Calculated properties

When Ir3Au2 (R-3m) is calculated with r2SCAN meta-GGA (remark: the magnetic order is undecided), the net magnetic moment μ is 0.08 μB/atom. We ran r2SCAN meta-GGA on Sc2V3Si4 (P21/c) and found that its net magnetic moment μ is 0.00 μB/atom. We ran r2SCAN meta-GGA on Ta9VO25 (I-4) and found that its net magnetic moment μ is 0.00 μB/atom. We ran r2SCAN meta-GGA on Lu3Sb2S (P-3m1) and found that its net magnetic moment μ is 0.00 μB/atom. When Nb2Se2S (P21/m) is calculated with r2SCAN meta-GGA (remark: the magnetic order is undecided), the net magnetic moment μ is 0.02 μB/atom. When Sc7As2Te2 (Imm2) is calculated with r2SCAN+rVV10, the net magnetic moment μ is 0.00 μB/atom. When Tl2CdSnS4 (I-42m) is calculated with r2SCAN+rVV10, the net magnetic moment μ is 0.00 μB/atom. When Cu(BF4)F (C2/c) is calculated with r2SCAN meta-GGA, the net magnetic moment μ is 0.00 μB/atom. When Ba4SnSb (I41/amd) is calculated with r2SCAN meta-GGA, the net magnetic moment μ is 0.16 μB/atom. When MnFeO3 (Ibca) is calculated with r2SCAN+U (remark: the magnetic order is undecided), the net magnetic moment μ is 0.00 μB/atom. When La2Au3In5 (Cmc21) is calculated with r2SCAN meta-GGA, the net magnetic moment μ is 0.00 μB/atom. When WPd12 (Im-3) is calculated with r2SCAN meta-GGA, the net magnetic moment μ is 0.00 μB/atom. We ran r2SCAN+rVV10 on Sr10Sb4O3 (I4/mmm) and found that its net magnetic moment μ is 0.00 μB/atom. We ran r2SCAN meta-GGA on ZrTi2Fe9 (R-3m) and found that its net magnetic moment μ is 1.46 μB/atom. When CuCd2BO4 (I-42m) is calculated with HSE06 hybrid DFT, the net magnetic moment μ is 0.00 μB/atom. We ran r2SCAN meta-GGA on Ba2NbVO6 (I4/mmm) (remark: the magnetic order is undecided) and found that its net magnetic moment μ is 0.00 μB/atom. When Na3AlF6 (P21/c) is calculated with r2SCAN meta-GGA, the net magnetic moment μ is 0.00 μB/atom. When CuV5O12 (C2/m) is calculated with r2SCAN+U, the net magnetic moment μ is 0.22 μB/atom. We ran r2SCAN+U on Li4NiSb2O8 (P21/c) (remark: the magnetic order is undecided) and found that its net magnetic moment μ is 0.13 μB/atom. We ran r2SCAN+rVV10 on Sr3Nb2O8 (R-3) and found that its net magnetic moment μ is 0.00 μB/atom. When Sr3CaSi8 (R32) is calculated with r2SCAN meta-GGA, the net magnetic moment μ is 0.00 μB/atom. When AgGa5Se4S4 (P-42m) is calculated with r2SCAN+rVV10, the net magnetic moment μ is 0.00 μB/atom. When wurtzite GaAs is calculated with r2SCAN+rVV10, the net magnetic moment μ is 0.00 μB/atom. When Te2SeO7 (Pmn21) is calculated with r2SCAN+rVV10, the net magnetic moment μ is 0.00 μB/atom. When BiSbTe2 (P3m1) is calculated with rev-vdW-DF2, the net magnetic moment μ is 0.00 μB/atom. We ran r2SCAN+U on K2NaMnO4 (Fddd) (remark: the magnetic order is undecided) and found that its net magnetic moment μ is 0.00 μB/atom. When MnFeB3 (Cmcm) is calculated with r2SCAN meta-GGA, the net magnetic moment μ is 0.00 μB/atom. When Sn4Sb3 (R-3m) is calculated with rev-vdW-DF2, the net magnetic moment μ is 0.00 μB/atom. When Ba2Bi2O5 (P21/c) is calculated with r2SCAN+rVV10, the net magnetic moment μ is 0.00 μB/atom. When Bi3Se2S2 (C2/m) is calculated with r2SCAN+rVV10, the net magnetic moment μ is 0.00 μB/atom. We ran r2SCAN+rVV10 on SbSiTe3 (R-3) and found that its net magnetic moment μ is 0.00 μB/atom. When trirutile-type MgTa2O6 is calculated with HSEsol, the net magnetic moment μ is 0.00 μB/atom.